Simulation summary

AuCu2SiS4 (#121), V_Au^{×}, 32-atom cell, from the pure elements by PET-OMat-S (machine-learned potential) → formation energy 0.19 eV
TaSn2S4Se2 (P1), neutral Sn vacancy (next to 3 S and 3 Se), 36-atom cell, from the pure elements by PET-OMAD-S (machine-learned potential) (remark: doubtful: it includes the strain energy of another functional's geometry) → formation energy 2.67 eV
intermetallic Sc2CrPt9 (#123), Pt_Sc^{×}, 24-atom cell, from the pure elements by MACE-MPA-0 (machine-learned potential) → formation energy 4.22 eV
Ni7GaP2 (I4/mmm), neutral Ni vacancy (12-fold site), 50-atom cell, from the pure elements by DFT-HSE06 (remark: doubtful: it includes the strain energy of another functional's geometry) → formation energy 1.14 eV
intermetallic Ag5Cu3 (#115), V_Ag^{×} (site 2 of 4), 32-atom cell, Cu-rich by DFT-r2SCAN → formation energy 0.91 eV
Ba2Cu4GeSb3 (#115), V_Cu^{×} (site 3 of 3), 30-atom cell, from the pure elements by DFT-r2SCAN → formation energy 0.50 eV
sodium aluminum silicide (NaAlSi) (#129), V_Na^{×}, 24-atom cell, from the pure elements by DFT-r2SCAN (remark: doubtful) → formation energy 1.16 eV
Zn6S4SeTe (#8), V_S^{×} (site 2 of 4), 36-atom cell, from the pure elements by DFT-r2SCAN → formation energy 4.24 eV
SrHgSn (Cmc21), neutral Sr vacancy, 24-atom cell, from the pure elements by DFT-PBEsol → formation energy 2.49 eV
RbScS2O8 (#147), V_O^{×} (4-fold site), 36-atom cell, from the pure elements by DFT-PBEsol → formation energy 2.52 eV
sodium lutetium palladium oxide (NaLuPd6O8) (#200), O_i^{×}, 32-atom cell, from the pure elements by DFT-HSE06 (remark: doubtful: it includes the strain energy of another functional's geometry) → formation energy 2.56 eV
Ag2GaSnSe4 (I-4), neutral Ga-on-Sn antisite, 40-atom cell, from the pure elements by TM (remark: doubtful: it includes the strain energy of another functional's geometry) → formation energy -0.93 eV
platinum nickel selenide (PtNi5Se8) (#119), Se_i^{×}, 28-atom cell, from the pure elements by PET-OMat-S (machine-learned potential) → formation energy 2.11 eV
ZnInGeN3 (#4), Zn_Ge^{×}, 36-atom cell, from the pure elements by DFT-HSE06 (remark: doubtful: it includes the strain energy of another functional's geometry) → formation energy 4.62 eV
intermetallic Ca2Pt4Ga3Al (#115), Ca_i^{×}, 30-atom cell, from the pure elements by SevenNet-l3i5 (machine-learned potential) → formation energy 2.00 eV
cerium aluminum germanide (CeAl2Ge2) (#164), V_Ce^{×}, 30-atom cell, from the pure elements by BEEF-vdW (remark: doubtful: it includes the strain energy of another functional's geometry) → formation energy 2.22 eV